Simulation summary

When Mn_6 on bare Si(100)-p(2×2) featuring buckled surface dimers, no passivation (lowest form found, unreacted with the surface) is calculated with HSE06+D3(BJ)//r2SCAN+rVV10 (remark: the same calculation in r2SCAN+rVV10 missed its lab check; an atom lies within the surface; the intact adatom is only metastable; the flat form isn't level), the binding energy per atom against isolated adatoms (positive if bound) is 0.53 eV.